With DFT (r2SCAN), we obtain for Zr₂WTi₂C₅ (R3m, No. 160) (+2% uniaxial strain along [0001]) a lattice constant a of 3.162 Å, a lattice constant c of 39.67 Å, a density of 7.572 g/cm³, a mean distance to the nearest neighbour of 2.235 Å, a shortest distance from W to its first shell of neighbours of 2.202 Å and a longest distance from W to its first shell of neighbours of 2.208 Å.

With DFT (PBEsol), we obtain for K₄Ag₃AuZr₂S₈ (C2, No. 5) (remark: doubtful) a hole mass (harmonic mean over directions) of 0.772 m_e.

Calculations on Co₂Ag₃Cu₃ (Amm2, No. 38) with DFT (r2SCAN) yield a theoretical band gap of 0.00 eV.

Calculations on CdSb2O6 (P-31m) with DFT (PBEsol) yield a theoretical smallest direct gap of 1.841 eV.